Computed values

Crystal; Space group; Case; Theory; Distance from Cr to its nearest atom (in the bulk) [Å]; Löwdin charge of Cr (in the bulk) [e]
Ni; Fm-3m, no. 225; substitutional Cr on the Ni site at the 1/2⟨110⟩ edge dislocation, Burgers vector 1/2⟨110⟩, line along ⟨112⟩, glide plane (111), one defect per 8.7 Å of line; RPBE; 2.52; 0.23